Computed values

compound & system & theory & remark & net Al gain per ALD cycle at a substrate temperature of 100 °C [atoms/nm²] & net Cu gain per ALD cycle at a substrate temperature of 100 °C [atoms/nm²] \\
\hline
thermal ALD of CuAl2 on Al/Cu-terminated θ-CuAl2(101) from Cu(hfac)(cod), then Al(CH3)3 & doses: 10 Pa for 2 s then 100 Pa for 10 s, with 5 s purges, cod: 1,5-cyclooctadiene, hfac: hexafluoroacetylacetonate & a mean-field microkinetic model on r2SCAN+rVV10//rev-vdW-DF2 (worse than guessing on published processes) & this model missed its lab check; the precursor already loosens a ligand as it lands; the model has no sink for the precursor's carbon, so any that stays limits growth; saturation is unsure, as dense layers rebuild the surface; no growth of CuAl2, with solid AlF3 favoured; that may be false, as this functional puts deposition too far uphill & 0.00 & 0.00 \\